DFT results

PET-MAD-S 1.6 (machine-learned potential) run on LiVTe2 (P63/mmc) finished: bulk elastic modulus = 50 GPa
GGA-PBEsol run on Y8Te3Se (Amm2) finished: bulk elastic modulus = 67 GPa
SOGGA11 run on Rb2Ge2PAs (P3m1) finished: bulk elastic modulus = 30 GPa
r²SCAN run on TiNbInC (P-3m1), on the lattice of HfNbInC finished: bulk elastic modulus = 102 GPa